Calculated properties

When a C atom (in C12H31N4W; bonded to 3 H and N; C-N 1.45 Å; one of 2 alike) of reacted W(NtBu)2(NMe2)2 (turned into C12H31N4W (with H from the slab, on O)) on SiO₂(0001) (α-quartz, 9.7 geminal silanols/nm²) (coverage 0.70 per nm²) is calculated with PBEsol ΔSCF on r2SCAN+rVV10 geometries (remark: not checked against measurements; other products may be lower), the core-level C 1s binding-energy shift (relative to C bonded to 3 H and N in gaseous W(NtBu)2(NMe2)2) is -0.32 eV.
We ran DD-PBE0 on chlorine interstitial (Cl_i) in amorphous In-Ga oxide with In:Ga = 1:2 (at a site where it rests at charge -1 as a chloride ion, with Cl bonded to Ga at 2.50 Å, In at 2.85 Å, In at 2.87 Å, Fermi level at the conduction band minimum, against ½Cl2) (remark: a learned potential made the glass; not checked against measurements; one site in one model) and found that its formation energy in charge state -1 is -0.67 eV.
When AlMeCl2 adsorbed on bare monoclinic ZrO2(-111) (coverage 0.75 per nm², intact) is calculated with ωB97M-V//r2SCAN+rVV10 (remark: not checked against measurements; counts from the monomer, though the vapour can be largely dimers), the E_ad (negative values indicate attraction to the surface) is -3.43 eV.
When vacancy-compensated Mg-doped zinc-blende Al₀.₆₇Sc₀.₃₃N (6.25% of cation sites substituted, 2.08% of N sites vacant) (stress-free, one quasi-random Al29Sc16Mg3N47 cell) is calculated with r2SCAN+rVV10 (remark: not checked against measurements), the a is 4.564 angstrom.
We ran a mean-field microkinetic model on RPBE//rev-vdW-DF2 (worse than guessing on published processes) on thermal atomic layer deposition of Mo₃Si from MoCl₅, followed by Si₂Cl₆ and then H₂, on the Si-terminated Mo₃Si(110) surface (doses: 10 Pa for 2 s then 100 Pa for 10 s then 100 Pa for 10 s, with 5 s purges) (remark: this model missed its lab check; some by-products' volatility is assumed; etching; that may be false, as this functional puts deposition too far uphill; the amount may depend on the film's assumed reach) and found that its net Mo growth per cycle at 300 °C is -11 atoms/nm², its net Si growth per cycle at 300 °C is -3.8 atoms/nm², its net Mo growth per cycle at 400 °C is -11 atoms/nm² and its net Si growth per cycle at 400 °C is -3.8 atoms/nm².
When gaseous TaCl4(OEt)⁻ (doublet, anion of: tetrachloro(ethoxo)tantalum) is calculated with ωB97X-D3(BJ), the E_ZPE is 2.049 eV.
We ran RPBE on r2SCAN geometries on an Ag atom dissolved interstitially in amorphous W₃₆Si₁₄N₅₀ (relaxed from the largest voids, mean over sites) (remark: not checked against measurements; a learned potential made the glass) and found that its heat of solution relative to bulk Ag is 1.28 eV.
We ran r2SCAN on r2SCAN+rVV10 geometries on the reaction Si-O + H2O → Si-OH + H-O of one molecule with one Si-O bond in amorphous HfSiO4 (at one 1.62 Å bond picked as typical, with the attacked Si bonded to 4 O, and the leaving O to 2 Si at an angle of 140° to the bond) (remark: not checked against measurements; a learned potential made the glass; other bonds change too; the search is unsure in glasses with a metal) and found that its energy of the molecular precursor state relative to the gas-phase molecule plus the empty glass is -1.05 eV.
We ran HSE06 on r2SCAN geometries on a Zn atom (neighbours O at 1.87, 1.95 and 2.02 Å; H at 1.64 Å; nearest metal Zn at 2.75 Å; 1.64 Å from the defect) at an O vacancy holding one H (charge +1; as H on metal; the missing O was bonded to 4 Zn; nearest metals Zn at 1.7 Å, Zn at 2.0 Å, Zn at 2.4 Å, Zn at 2.6 Å and Zn at 3.4 Å) in amorphous In-Zn oxide (In:Zn = 1:3) (remark: such values missed their lab check; a learned potential made the glass; includes a lasting rearrangement of the glass) and found that its ⁶⁷Zn quadrupole coupling constant (C_Q) is 17.9 MHz and its electric field gradient asymmetry parameter is 0.46.
We ran ωB97X-D3(BJ) on gaseous InH2F⁺ (doublet, rearranged, cation of: fluorodihydridoindium) and found that its stockholder (Hirshfeld) charge on In is 0.82 e, its lowest Hirshfeld (stockholder) charge at any one hydrogen centre is 0.01 e, its highest Hirshfeld charge on any H atom is 0.29 e, its stockholder (Hirshfeld) charge on F is -0.13 e, its Hirshfeld atomic spin population of indium is 0.64 and its minimum H atomic spin population (Hirshfeld) is 0.00.
When the reaction SiH2OC(CH3)(CHC(CH3)(O))* → acac* + SiH2* on Sc/Si-terminated ScSi(010) (axes c < a < b) (acac: acetylacetonate) is calculated with rev-vdW-DF2 (remark: the program warned about an electronic state), the length of the breaking O-Si bond in the transition state is 2.16 angstrom, the magnitude of the imaginary frequency at the transition state in the rigid-slab approximation is 197 cm-1, the Bader charge on the adsorbate in the transition state (net) is -1.90 e and the zero-point energy correction to the forward activation energy is -0.04 eV.
When the aqueous cleavage of the Sn-O bond of Sn(OH)3-OZn(OH)(H2O)2 (a cluster model of an oxide of In, Ga, Zn or Sn, such as IGZO or ITO) by HCl (3 further explicit waters, etchant at 1 mol/L, its parts already together, a path on which the metal first binds the new group) is calculated with r2SCAN-D4/SMD//B3LYP-D4 (remark: this method missed its lab check; the change with temperature is unreliable; the metal has fewer neighbors than in many solids, so may react far more easily than its film; the metal may hold too few waters; ωB97M-V's barriers on metals are below measured ones; forms with a further bridge, which can be much lower, were left out), the lg(k/s⁻¹) per bond from Eyring theory at 80 °C and c(preassociated etchant) = 1 mol/L is 3.6.
We ran a collision-limit estimate on ωB97M-V//PBE0-D3(BJ) on the gas-phase reaction In(NMe2) → In + NMe2 (remark: not checked against measurements; spin-orbit coupling is treated only roughly) and found that its log10 of an upper bound on the high-pressure rate constant in s⁻¹ at 200 °C is -9.6, its log10 of an upper bound on the high-pressure rate constant in s⁻¹ at 300 °C is -5.1 and its log10 of an upper bound on the high-pressure rate constant in s⁻¹ at 400 °C is -1.9.
We ran r²SCAN on an O atom (bonded to 1 In, 1 Ga and 2 Zn; 3.59 Å from the defect) at an O vacancy (charge 0; the missing O was bonded to 2 In and 1 Ga; nearest metals In at 1.7 Å, In at 2.1 Å, Ga at 2.4 Å, Ga at 3.1 Å and Ga at 3.4 Å) in a-InGaZnO₄ obtained at a quenching rate of 270 K ps⁻¹ (remark: not checked against measurements; a learned potential made the glass; the structure isn't a minimum in HSE06; with the core hole its sign may differ) and found that its O 1s binding energy shift in the initial-state approximation, relative to the O mean in the pristine film is -0.26 eV and its O 1s BE shift (initial state only, same atom, defective minus pristine) is 0.01 eV.
We ran transition-state theory on optB88-vdW//r2SCAN+rVV10 on methoxo(methyl)bis(methylcyclopentadienyl)hafnium adsorbed on a full inhibitor layer of acetylacetone (enol) (bound by Hacac → C5H7O2* + ½ H2; 2.7 per nm²) on bare tungsten(110) (1.48 nm² cell) (remark: not checked against measurements; with estimated vibrations) and found that its Arrhenius activation energy of molecular desorption at 250 °C is 0.87 eV, its log10(k_des/s⁻¹) for molecular desorption at 150 °C is 8.4, its log10(k_des/s⁻¹) for molecular desorption at 250 °C is 10.4 and its log10(k_des/s⁻¹) for molecular desorption at 350 °C is 11.7.
We ran r²SCAN on Sc on Ga's site at the extrinsic stacking fault on (0001) in gallium nitride [P6₃mc] (charge 0) and found that its Q_Bader(Sc), site nearest the fault plane is 1.89 e, its nearest-neighbor distance of Sc on the site nearest the fault plane is 2.054 angstrom, its scandium Bader net charge away from the fault (bulk-like site) is 1.90 e, its distance between Sc and its closest neighboring atom, far from the fault is 2.056 angstrom and its relaxation volume far from the fault is 5.7 Å^3.
When the reaction Ti(NMe2)4 → C8H23N4Ti* + H* (by C-H scission; Ti(NMe2)4 = tetrakis(dimethylamido)titanium) at a full inhibitor layer of butanethiol (bound by BuSH → C4H9S* + ½ H2; 5.7 per nm²) on bare ruthenium(0001) (1.57 nm² cell) is calculated with optB88-vdW//r2SCAN+rVV10 (remark: not checked against measurements; a surface atom is drawn up, over an unknown barrier; from a constrained structure, not a true saddle), the E_TS − E(separated reactants) is 4.23 eV, the activation barrier relative to the adsorbed state is 5.04 eV and the change in transition-state energy due to the inhibitor (inhibited − uninhibited, most favorable site on each) is 6.76 eV.
We ran r²SCAN on an ordered alloy with Si on 1 of 8 As sites in GaAs [F-43m] (neutral Ga8As7Si cell of symmetry F-43m, in tension along [111], other stresses relaxed) and found that its transverse strain along [11̄0] at 15% tensile strain is -1.9 %, its transverse strain along [11̄0] at 16.6% tensile strain is -2.0 %, its transverse strain along [11̄0] at 17.5% tensile strain is -1.9 %, its transverse strain along [11̄0] at 18.8% tensile strain is -1.9 % and its transverse strain along [11̄0] at 20% tensile strain is -1.9 %.
When the first transition state in the aqueous cleavage of the Si-Si bond of SiH(GeH3)(SiH3)-SiH3 (a cluster model of SiGe) by OH⁻ (3 further explicit waters, etchant at 1 mol/L, associative path; at this point: Si-O forms) is calculated with ωB97M-V/SMD//B3LYP-D4, the Si-Si Wiberg bond order (bond to the leaving group) is 0.99, the net atomic charge of the silicon centre from intrinsic atomic orbitals is 0.20 e, the charge of the departing Si atom in the intrinsic atomic orbital basis is 0.40 e and the Wiberg index of the developing Si···O bond is 0.14.
We ran r2SCAN on r2SCAN+rVV10 geometries on one NO molecule in glassy Si₄O₅N₂ (remark: not checked against measurements; a learned potential made the glass; the search can miss sites where the gas takes an electron or reacts; in some cells a structure isn't fully relaxed) and found that its E_sol (most stable site, vs. free gas, < 0 if bound, median of 5 cells) is -0.04 eV.
When the reaction Si-O + H2O → Si-OH + H-O of one molecule with one Si-O bond in H-free amorphous silicon oxycarbide with 9 at.% C (Si₄₂C₁₀O₆₄ model) (at one 1.61 Å bond picked as typical, with the attacked Si bonded to 4 O, and the leaving O to 2 Si at an angle of 129° to the bond) is calculated with PBE0-D3(BJ) on r2SCAN+rVV10 geometries (remark: the same calculation in r2SCAN+rVV10 missed its lab check on reaction energies; the glass is a bond-switching model; the attacked bond doesn't fully break), the Δ_rE relative to the infinitely separated molecule and glass, negative if exoergic is 0.40 eV.
We ran r²SCAN on a free-standing 1.24 nm thick (110) film of ruthenium monosilicide [Pm3̄m] (6 atomic layers) and found that its N(E_F) is 0.254 states/(eV atom).
We ran a collision-limit estimate on ωB97M-V//PBE0-D3(BJ) on the gas-phase reaction GaH2F → GaH2 + F (remark: not checked against measurements) and found that its log10 of an upper bound on the high-pressure rate constant in s⁻¹ at 200 °C is -44.0, its log10 of an upper bound on the high-pressure rate constant in s⁻¹ at 300 °C is -33.4 and its log10 of an upper bound on the high-pressure rate constant in s⁻¹ at 400 °C is -25.9.
We ran r2SCAN+rVV10 on the band of the rock of CH3 bonded to Si (mixed with the antisymmetric Si-C stretch of CH3 bonded to Si; the 3rd highest in wavenumber of 3 such; 3 modes per cell) at the reacting site after the step Si-H* + SiMe3(NMe2) → Si-SiMe3* + HNMe2 on fully H-covered Si(111) surface (one terminal H per first-layer Si) (1.2 nm² cell) (remark: the product may have lower forms) and found that its portion of the band attributable to the stated motion is 66 %.